Within DFT-r2SCAN, a hole trapped by its own lattice distortion in trigonal ordered AgIn<sub>0.5</sub>Ga<sub>0.5</sub>O<sub>2</sub> (space group P-3m1) (remark: no self-trapped carrier was found) is found to have a stabilisation energy of the self-trapped state of 0.00 eV.
A hole trapped by its own lattice distortion in trigonal BiSnSbO<sub>6</sub> (space group P312) was studied in DFT-r2SCAN (remark: no self-trapped carrier was found), where its stabilisation energy of the self-trapped state equals 0.00 eV.
A hole trapped by its own lattice distortion in orthorhombic RbGe<sub>3</sub>As<sub>3</sub> (space group Pnma) was studied in r2SCAN+rVV10 (remark: no self-trapped carrier was found), where its stabilisation energy of the self-trapped state equals 0.00 eV.
A self-trapped hole in TeSe2 (space group R-3m) was studied in r2SCAN+rVV10 (remark: no self-trapped carrier was found), where its stabilisation energy of the self-trapped state equals 0.00 eV.